Calculated properties

compound  system  functional  remark  ³⁵Cl isotropic HFCC [MHz]  anisotropic ³⁵Cl hyperfine parameter b (A∥ = a + 2b) [MHz]
sapphire (Al2O3)  Ge_Al–Cl_O complex, charge +1, spin 1/2, about C1 symmetry, nucleus: Cl with 3 Al at 2.12 to 2.25 Å and 1 Ge at 2.38 Å, part of the defect, 2.38 Å from the atom with the most spin  PBEsol on HSE06 geometries  this charge is never the stable one; the isotropic part lacks core polarization; in a test radical the isotropic part was over 25% off the all-electron value  32.2  10.3
Si-I  point defect Cl_i, charge 0, spin 1/2, about C2 symmetry, nucleus: Cl with 2 Si at 2.17 Å, part of the defect, 2.17 Å from the atom with the most spin  hybrid DFT (HSE06)  the cell is far too small for this state; sensitive to the k-mesh; the isotropic part lacks core polarization; in a test radical the isotropic part was over 25% off the all-electron value  43.7  -1.28